First-principles data

Within r²SCAN-D4//ωB97X-D3(BJ), the gas-phase conversion of SiH<sub>3</sub>N(CH<sub>3</sub>)<sub>2</sub> to SiH<sub>3</sub>NHC(CH<sub>3</sub>)<sub>3</sub> via protonolysis by (CH<sub>3</sub>)<sub>3</sub>CNH<sub>2</sub> with release of HN(CH<sub>3</sub>)<sub>2</sub> is found to have a reaction enthalpy at 298 K of 1.8 kJ/mol.